With r²SCAN+rVV10, we obtain for BNH₂ (Pmn2₁, no. 31) a density of 1.79 g/cm³, an energy above competing phases of 64 meV/atom and a cohesive energy of 4.59 eV/atom. Experimentally, BNH2 (tetragonal, P41212) has a density of 1.115 g/cm³ (115 K, calculated from lattice parameters).
With r²SCAN+rVV10, we obtain for KCaTaS₄ (Pnma, no. 62) a density of 3.07 g/cm³ and a cohesive energy of 5.00 eV/atom.